With DFT-r2SCAN, we obtain for monoclinic Nb4Pd4Pt3 (C2/m, monoclinic) an interband ε2 (0.5 eV) of 81, an interband ε2 (0.75 eV) of 56, an interband ε2 (1 eV) of 45, an interband ε2 (1.25 eV) of 39, an interband ε2 (1.5 eV) of 30 and an interband ε2 (2 eV) of 21.

With DFT-r2SCAN, we obtain for MgHf8 (I4/mmm) an interband ε2 (0.5 eV) of 89, an interband ε2 (0.75 eV) of 61, an interband ε2 (1 eV) of 47, an interband ε2 (1.25 eV) of 37, an interband ε2 (1.5 eV) of 28 and an interband ε2 (2 eV) of 18.

With DFT-r2SCAN, we obtain for tetragonal Mg3Ni4Ga (I4/mmm, tetragonal) an interband ε2 (0.5 eV) of 50, an interband ε2 (0.75 eV) of 28, an interband ε2 (1 eV) of 20, an interband ε2 (1.25 eV) of 17, an interband ε2 (1.5 eV) of 15 and an interband ε2 (2 eV) of 11.

With DFT-r2SCAN, we obtain for trigonal Ca2CuGa6 (P-3m1, trigonal) an interband ε2 (3 eV) of 13 and an interband ε2 (5 eV) of 5.3.

With DFT-r2SCAN, we obtain for tetragonal Sr2CuAu4Si3 (P-4m2, tetragonal) an interband ε2 (3 eV) of 9.0 and an interband ε2 (5 eV) of 5.6.

Calculations on hexagonal SrPt3Si2 (P63/mmc, hexagonal) with DFT-r2SCAN yield an interband ε2 (0.5 eV) of 41, an interband ε2 (0.75 eV) of 38, an interband ε2 (1 eV) of 18, an interband ε2 (1.25 eV) of 14, an interband ε2 (1.5 eV) of 13 and an interband ε2 (2 eV) of 8.5.

Calculations on hexagonal Ta4SiC2P (P-6m2, hexagonal) with DFT-r2SCAN yield an interband ε2 (0.5 eV) of 42, an interband ε2 (0.75 eV) of 30, an interband ε2 (1 eV) of 37, an interband ε2 (1.25 eV) of 36, an interband ε2 (1.5 eV) of 31 and an interband ε2 (2 eV) of 24.

With DFT-r2SCAN, we obtain for rhombohedral Sc4Ni2RuGa (R-3m, rhombohedral) an interband ε2 (0.5 eV) of 96, an interband ε2 (0.75 eV) of 52, an interband ε2 (1 eV) of 24, an interband ε2 (1.25 eV) of 15, an interband ε2 (1.5 eV) of 9.4 and an interband ε2 (2 eV) of 11.

Calculations on tetragonal Sc4AgAl3 (P4/mmm, tetragonal) with DFT-r2SCAN yield an interband ε2 (3 eV) of 11 and an interband ε2 (5 eV) of 6.6.

With DFT-r2SCAN, we obtain for Y3Al2Ge4 (C2/m) an interband ε2 (0.5 eV) of 31, an interband ε2 (0.75 eV) of 18, an interband ε2 (1 eV) of 17, an interband ε2 (1.25 eV) of 17, an interband ε2 (1.5 eV) of 18 and an interband ε2 (2 eV) of 20.

With DFT-r2SCAN, we obtain for La2Cu2Ga3 (C2/m) an interband ε2 (3 eV) of 11 and an interband ε2 (5 eV) of 9.2.

With DFT-r2SCAN, we obtain for In2Sn (Fm-3m) an interband ε2 (3 eV) of 11 and an interband ε2 (5 eV) of 2.2.

Calculations on rhombohedral V2IrC (R-3m, rhombohedral) with DFT-r2SCAN yield an interband ε2 (0.5 eV) of 70, an interband ε2 (0.75 eV) of 65, an interband ε2 (1 eV) of 38, an interband ε2 (1.25 eV) of 34, an interband ε2 (1.5 eV) of 39 and an interband ε2 (2 eV) of 31.

With DFT-r2SCAN, we obtain for orthorhombic Li8Pr7Ge10 (Cmmm, orthorhombic) an interband ε2 (3 eV) of 14 and an interband ε2 (5 eV) of 9.3.

Calculations on Mg2NiRh2PdZn2 (P-4m2) with DFT-r2SCAN yield an interband ε2 (0.5 eV) of 21, an interband ε2 (0.75 eV) of 23, an interband ε2 (1 eV) of 25, an interband ε2 (1.25 eV) of 26, an interband ε2 (1.5 eV) of 23 and an interband ε2 (2 eV) of 18.

With DFT-r2SCAN, we obtain for trigonal NiRh2Pd2 (P-3m1, trigonal) an interband ε2 (0.5 eV) of 127, an interband ε2 (0.75 eV) of 74, an interband ε2 (1 eV) of 55, an interband ε2 (1.25 eV) of 44, an interband ε2 (1.5 eV) of 40 and an interband ε2 (2 eV) of 31.